Simulation summary

Crystal  Space group  System  Theory  Remark  Result
PaVO5  Pbcm  (110) surface  DFT-PBEsol  -  surface energy 0.89 J/m2
As1 F6 Rb1  R-3m  -  DFT (r2SCAN)  -  bulk modulus 16 GPa
La4Pt2ThTe8  I-4  -  hybrid DFT (HSE06)  -  calculated least direct gap 1.07 eV
O10 Se1 U1 V2 (10-1) surface  P-1  -  r2SCAN+rVV10  -  semilocal ionisation energy 8.20 eV; semilocal electron affinity 6.05 eV
Hf2 Li7 N6 Sc1  P-31m  -  DFT (r2SCAN)  -  shear modulus 129 GPa; Young's modulus 297 GPa
Ga1 Ir1 Mg2  F-43m  -  hybrid DFT (HSE06)  -  calculated band gap 0.00 eV
Co1 Sb2 Sc3  Pnma  -  DFT (r2SCAN)  -  largest atomic moment 0.72 μB; magnetisation 0.00 T; size of the spin polarisation at Fermi level 0.00 %; lead of parallel spins over the best other order -6 meV per magnetic atom
Cu1 Y4 Zn3  Im-3m  -  DFT (r2SCAN)  -  mean energy of a set of vacancies 1.35 eV
HoNbO4  C2/c  W on Nb's site  the study of a defect in HSE06 (with r2SCAN's lattice and size correction)  4f levels left out  defect's acceptor level by HSE06, above the valence-band top 4.63 eV; defect's deepest level by HSE06, from the nearer band edge 1.48 eV; dopant donor level below the conduction-band bottom, by HSE06 1.48 eV
As10 Cs2 Na2 P2 Si11 Sn1 (001) surface  Pm  -  DFT (r2SCAN)  -  surface energy 0.25 J/m2
Ca4 Mg1 Sn3  I4/mcm  -  DFT (r2SCAN)  -  energy of formation -0.71 eV/atom
Ru1 Ta2  P4/mmm  -  DFT (r2SCAN)  -  energy of formation -0.31 eV/atom
Bi2 Ir3 Te9  Cmcm  -  DFT (r2SCAN)  -  volume 29.6 Å³/atom
Al1 Li1 S6 Si6 Zn4  Cmc2_1  -  hybrid DFT (HSE06)  -  calculated band gap 1.35 eV
Pd4B  Fdd2  -  DFT (r2SCAN)  -  bulk modulus 175 GPa
Ca3 Cd1 S4 (310) surface  Pm-3m  -  r2SCAN+rVV10  -  surface energy 0.79 J/m2